DFT results

Task: estimate the rev-vdW-DF2 result for the band of the antisymmetric C-H stretch of CH3 bonded to Ge (2 modes per cell) at the reacting site after the step GeH3CH3(g) → GeH2CH3* + H* (at the two atoms of one dimer (bare Si and bare Si)) on silicon (001) (clean, 2x1 reconstruction) (simulation cell of 2.4 nm²) (remark: the product may have lower forms).
Answer: mean bond distance of the stretching bonds 1.101 Å

Q: What does r2SCAN+rVV10 give for the band of the symmetric C-H stretch of CH3 bonded to Si (2 modes per cell) at the reacting site after the step SiMe3(NMe2) → SiMe3* + NMe2* on clean MgO(100) (simulation cell of 1.4 nm²) (remark: the product may have lower forms)?
A: The mean bond distance of the stretching bonds is 1.095 Å and the bond-projected interatomic force constant in Cartesian coordinates is 29.8 eV/Å².

Q: What does DFT-PBEsol give for the band of the symmetric Hf-Cl stretch of Cl bonded to Hf (one mode per cell) at the reacting site after the step Zn-O-H* + HfCl4 → Zn-O-HfCl3* + HCl (earlier: ZnMe2 binds at O-H and loses Me as CH4, then H2O replaces the grafted group's Me with OH, releasing CH4) on hydroxylated α-cristobalite SiO<sub>2</sub>(101) (single silanols, 4.9 OH/nm²) (simulation cell of 1.6 nm²) (remark: the product may have lower forms)?
A: The mean bond distance of the stretching bonds is 2.325 Å.

Q: What does rev-vdW-DF2 give for the band of the Ru-C stretch of C bonded to O and Ru (mixed with the skeletal bend at C bonded to three C and Ru; skeletal bend at Ru bonded to three Al and six C; one mode per cell) at the reacting site after the step Ru(dmbd)(CO)3 → Ru(dmbd)(CO)2* + CO* (dmbd = 2,3-dimethylbutadiene) on Al(111) (clean) (simulation cell of 1.1 nm²) (remark: the product may have lower forms)?
A: The mean bond distance of the stretching bonds is 1.898 Å.

Task: estimate the r2SCAN+rVV10 result for the band of the N-H stretch of hydrogen-bonded NH2 bonded to Si (the lower in wavenumber of 2 such; one mode per cell) at the reacting site after the step N-Hf(NH2)(NMe2)2* + NH3 → N-Hf(NH2)2(NMe2)* + HNMe2 (earlier: Hf(NMe2)4 binds at N-H and loses NMe2 as HNMe2, then NH3 replaces the grafted group's NMe2 with NH2, releasing HNMe2) on β-Si3N4(0001) with 6.0 NH2 and 6.0 NH per nm² (1.5 nm² cell) (remark: the product may have lower forms).
Answer: mean bond distance of the stretching bonds 1.020 Å, bond-projected interatomic force constant in Cartesian coordinates 38.1 eV/Å² and length of the H···N hydrogen bond 2.15 Å

Task: estimate the rev-vdW-DF2 result for the band of the symmetric Ru-C stretch of CH2 bonded to three Ru (one mode per cell) at the reacting site after the step Me* → CH2* + H* (earlier: Me is adsorbed alone) on Ru(0001) (clean) (simulation cell of 1.0 nm²) (remark: the product may have lower forms).
Answer: mean bond distance of the stretching bonds 2.083 Å

Q: What does DFT-PBEsol give for the band of the O-H stretch of OH bonded to Ga and In (one mode per cell) at the reacting site before the step O-H* + Si2Cl6 → O-Si(SiCl3)Cl2* + HCl (SiCl3 = trichlorosilyl) on amorphous InGaZnO4 with 6.9 OH per nm² (1.2 nm² cell) (remark: one small patch, and a learned potential made the glass)?
A: The mean bond distance of the stretching bonds is 0.975 Å.

Task: estimate the DFT-PBEsol result for the band of the Si-O stretch of O bonded to two Hf and Si (one mode per cell) at the reacting site after the step O-H* + SiMe3(NMe2) → O-SiMe3* + HNMe2 on hydroxylated m-HfO<sub>2</sub>(-111) surface (OH coverage: 2.3 nm⁻² terminal, 2.3 nm⁻² bridging) (simulation cell of 1.3 nm²) (remark: the product may have lower forms).
Answer: mean bond distance of the stretching bonds 1.674 Å

Task: estimate the rev-vdW-DF2 result for the band of the O-H stretch of hydrogen-bonded OH bonded to two Al and Hf (the lower in wavenumber of 2 such; one mode per cell) at the reacting site after the step O-H* + Hf(OMe)4 → O-Hf(OMe)3* + MeOH on hydroxylated α-Al2O3(0001), with 15.3 bridging OH per nm² (1.4 nm² cell) (remark: the product may have lower forms).
Answer: mean bond distance of the stretching bonds 0.984 Å

Q: What does r2SCAN+rVV10 give for the band of the Ir-H stretch of IrH bonded to 9 Ir and Si (one mode per cell) at the reacting site after the step SiH2Cl* → SiH2* + Cl* (earlier: SiH2Cl2 dissociates at its bond to Cl) on bare Ir(111) (1.0 nm² cell) (remark: one H had left the Si atom beforehand, which the equation doesn't show; the product may have lower forms)?
A: The mean bond distance of the stretching bonds is 1.599 Å and the bond-projected interatomic force constant in Cartesian coordinates is 15.2 eV/Å².

Task: estimate the rev-vdW-DF2 result for the band of the Si-H stretch of SiH bonded to three Mo (one mode per cell) at the reacting site after the step SiH4 → SiH3* + H* on Mo(110) (clean) (simulation cell of 1.1 nm²) (remark: the product may have lower forms).
Answer: mean bond distance of the stretching bonds 1.497 Å